Computed values

Formula; Case; Theory; Calculated gap between the filled and empty levels at Γ (in a periodic sheet of 94 atoms) [eV]
one CH4 molecule on free-standing monolayer h-BN with a ten-atom hole (two fused rings) whose 8 rim atoms each carry one H; the relaxed defect's two sides differ, and one is called the upper, at the transition state for passing through; HSE06-D3(BJ) on r2SCAN+rVV10 geometries; 5.59